hybrid DFT (HSE06) predicts that interstitial Ag (Ag_{i}) in monoclinic As2Se3 (No. 14) (remark: a lower state may be missing; this method missed its lab check) has a maximum stable charge state of 1 e and a lowest stable charge state of -1 e.
hybrid DFT (HSE06) gives a substitutional Pt impurity at the Bi site (Pt_{Bi}) in Bi1 Sb1 Te3 (No. 10) (chemically ordered alloy) (remark: a further charge may be stable; this method missed its lab check) a maximum stable charge state of 1 e and a lowest stable charge state of -1 e.
DD-RSH-CAM gives interstitial Pd (Pd_{i}) in MgAl2O4 spinel (No. 227) (remark: a further charge may be stable; a lower state may be missing; the guest may have taken a host atom's site; this method missed its lab check) a maximum stable charge state of 4 e.
DD-RSH-CAM predicts that interstitial F (F_{i}) in zinc-blende CdTe (No. 216) (remark: a lower state may be missing; this method missed its lab check) has a maximum stable charge state of 1 e and a lowest stable charge state of -1 e.
DD-RSH-CAM predicts that a substitutional Be impurity at the Si site (Be_{Si}) in zircon (ZrSiO4) has a maximum stable charge state of 2 e and a lowest stable charge state of -2 e.
r²SCAN with HSE06 band edges predicts that a substitutional Pd impurity at the Ga site (Pd_{Ga}) in CuAu-I GaAlAs2 (chemically ordered alloy) has a maximum stable charge state of 1 e and a lowest stable charge state of -2 e.
DD-RSH-CAM predicts that a substitutional Ca impurity at the Mg site (Ca_{Mg}) in Cd1 Mg3 Te4 (No. 215) (chemically ordered alloy) (remark: a charge may not be stable; a further charge may be stable) has a maximum stable charge state of 2 e and a lowest stable charge state of 0.00 e.
r²SCAN+rVV10 with HSE06 band edges predicts that interstitial Ag (Ag_{i}) in α-GeSe (No. 62) (remark: a lower state may be missing) has a maximum stable charge state of 1 e and a lowest stable charge state of -1 e.
DD-RSH-CAM predicts that Al on Ge's site in Ge4SeS3 (P-1) (an ordered alloy, on the 2i site with 3 S neighbours at a mean 2.44 Å) (remark: this method missed its lab check) has a maximum stable charge state of 1 e and a lowest stable charge state of -1 e.
r²SCAN with HSE06 band edges gives a substitutional Br impurity at the N site (Br_{N}) in c-BN a maximum stable charge state of 2 e.
r²SCAN with HSE06 band edges predicts that interstitial Mn (Mn_{i}) in Al1 As8 Ga7 (No. 216) (chemically ordered alloy) (remark: a lower state may be missing; a further charge may be stable) has a maximum stable charge state of 2 e and a lowest stable charge state of 0.00 e.
DD-RSH-CAM predicts that a substitutional Br impurity at the Se site (Br_{Se}) in Mg1 Se8 Zn7 (No. 216) (site 16e of an ordered alloy, neighbours 3×Zn and 1×Mg, ⟨d⟩ = 2.47 Å) (remark: this method missed its lab check) has a maximum stable charge state of 1 e and a lowest stable charge state of 0.00 e.
r²SCAN with HSE06 band edges gives a substitutional In impurity at the Mg site (In_{Mg}) in Mg1 O2 Zn1 (No. 26) (chemically ordered alloy) (remark: a further charge may be stable; this method missed its lab check) a maximum stable charge state of 1 e and a lowest stable charge state of 0.00 e.
hybrid DFT (HSE06) gives a substitutional Bi impurity at the Se site (Bi_{Se}) in Mg1 Se2 Zn1 (No. 115) (chemically ordered alloy) (remark: a further charge may be stable; not checked against measurements) a maximum stable charge state of 3 e and a lowest stable charge state of -1 e.
DD-RSH-CAM predicts that interstitial Fe in YAG (Y3Al5O12) (Ia-3d) (remark: a lower state may be missing; the carriers may be the host's own; a charge may not be stable; a further charge may be stable; this method missed its lab check) has a maximum stable charge state of 4 e.
r²SCAN with HSE06 band edges gives interstitial H (H_{i}) in Al1 Ga3 P4 (No. 215) (chemically ordered alloy) (remark: a lower state may be missing) a maximum stable charge state of 1 e and a lowest stable charge state of -1 e.
hybrid DFT (HSE06) gives vanadium (V, which isn't a vacancy) on Mo's site in 2H-MoSe2 (P63/mmc) (remark: this method missed its lab check) a maximum stable charge state of 0.00 e and a lowest stable charge state of -1 e.
DD-RSH-CAM predicts that Rh on In's site in InAl3P4 (P-43m) (an ordered alloy) (remark: a charge may not be stable) has a maximum stable charge state of 2 e and a lowest stable charge state of -2 e.
hybrid DFT (HSE06) gives interstitial Pt (Pt_{i}) in zinc-blende ZnS (No. 216) (remark: a lower state may be missing; a further charge may be stable; this method missed its lab check) a maximum stable charge state of 2 e and a lowest stable charge state of 0.00 e.
DD-RSH-CAM predicts that a substitutional Be impurity at the Bi site (Be_{Bi}) in rhombohedral Bi2Se3 (No. 166) (remark: a charge may not be stable; a further charge may be stable; this method missed its lab check) has a maximum stable charge state of 1 e and a lowest stable charge state of -1 e.
r²SCAN with HSE06 band edges predicts that interstitial K (K_{i}) in Al3 Ga1 P4 (No. 215) (chemically ordered alloy) (remark: a lower state may be missing) has a maximum stable charge state of 1 e and a lowest stable charge state of 0.00 e.
r²SCAN+rVV10 with HSE06 band edges predicts that Nb on Ge's site in cristobalite-like GeSe2 (I-42d) (remark: a further charge may be stable; this method missed its lab check) has a maximum stable charge state of 1 e and a lowest stable charge state of -2 e.
DD-RSH-CAM predicts that a substitutional H impurity at the Sb site (H_{Sb}) in Al4 As1 Sb3 (No. 215) (chemically ordered alloy) (remark: a further charge may be stable) has a maximum stable charge state of 2 e.
r²SCAN with HSE06 band edges predicts that a substitutional Au impurity at the Nb site (Au_{Nb}) in ζ-Nb2O5 (remark: a further charge may be stable) has a maximum stable charge state of 4 e and a lowest stable charge state of -4 e.